First-principles data

MnNi2Al3 in P-3m1 by r2SCAN meta-GGA → volume 13 Å3/atom
tetragonal Ni₂Ir₃Pt₃ in P4/mmm by r2SCAN meta-GGA (remark: the magnetic order is undecided) → largest local moment 0.97 μ_B, J_s 0.30 T, Fermi-level spin polarization magnitude 29 %, FM stabilisation energy against the most favourable competing order 2 meV per magnetic atom
monoclinic LiBTeO₅ in C2/c by r2SCAN meta-GGA → ΔH_f -1.8 eV per atom
tetragonal Sn₂Si₅O₁₂ in I4̄2m by r2SCAN meta-GGA → volume 19 Å3/atom
orthorhombic MoAl₃ in Immm, spin-unpolarized by r2SCAN meta-GGA → ΔH_f -0.3 eV per atom
Mg2TiO4 in P4122 by HSE06 hybrid DFT → calculated minimum direct band gap 5.31 eV, density ρ 3.57 g/cm³, decomposition energy (negative if stable) -5 meV atom⁻¹; vs observed: density = 3.52 g/cm³ (tetragonal)
Hf2Nb3AlGeSi2 in Pnma, (101) surface by r2SCAN meta-GGA → adsorption energy of intact CH₄ (r²SCAN) -0.31 eV
monoclinic Ca₂FeGaO₆ in P2₁/c by r²SCAN+U → density ρ 4.74 g/cm³, decomposition energy (negative if stable) 48 meV atom⁻¹
monoclinic ZrTaS₄ in P2/m by r²SCAN+D4 → shear modulus of elasticity 28 GPa, elastic modulus (E) 68 GPa
rhombohedral BiAs in R3c by r²SCAN+rVV10 → volume 30 Å3/atom
tetragonal NaTl₄In₅Se₁₀ in I4/mcm by the study of doping limits (r²SCAN+rVV10, against HSE06's band edges) → p-type Fermi level limit above E_v -0.69 eV, n-type pinning energy below the CBM 0.30 eV
Th3Ir3O11 in Pn-3, neutral O vacancy, O-rich by r2SCAN meta-GGA → formation energy E_f 3.2 eV
orthorhombic ScZr₂N₃ in Pnma by r2SCAN meta-GGA → bulk modulus K 249 GPa
orthorhombic Ga₃TcN₄(110) in Pmn2₁ by r2SCAN meta-GGA → WF 5.0 eV
trigonal Al₂TaS₆ in P3̄1m by r²SCAN+D4 → ΔH_f -1.0 eV per atom
Sc3Bi2N2 in R-3m by r²SCAN+D4 → ΔH_f -1.5 eV per atom
orthorhombic HfGaGe(131) in Cmcm by r2SCAN meta-GGA (remark: on (131), with the saddle 0.21 eV below the gas) → dissociative adsorption barrier of gas-phase H₂ (r2SCAN) 0 eV
KTaTeO6 in Imma by HSE06 hybrid DFT → calculated minimum direct band gap 4.71 eV, density ρ 5.47 g/cm³, decomposition energy (negative if stable) -75 meV atom⁻¹
orthorhombic MnGaO₃ in Ibca by r2SCAN meta-GGA → ΔH_f -2.1 eV per atom
La3Ga3Mo2O12 in P1 by r2SCAN meta-GGA → volume 13 Å3/atom
TaOI3 in C2/m by r²SCAN+rVV10 → shear modulus of elasticity 16 GPa, elastic modulus (E) 40 GPa
orthorhombic Tl₂Ta₂O₇ in Imma by r2SCAN meta-GGA → magnetic moment per atom 0.0 μ_B/atom
hexagonal Ti₂GaO(101̄1) in P6₃/mmc by r2SCAN meta-GGA → WF 3.7 eV
SrBe2N2 in I4/mcm, Li on Be's site by the study of a defect (r²SCAN, against HSE06's band edges, with one trapped carrier's self-interaction removed) → formation energy of the defect with the Fermi level at mid-gap, under growth conditions that favour it 1.31 eV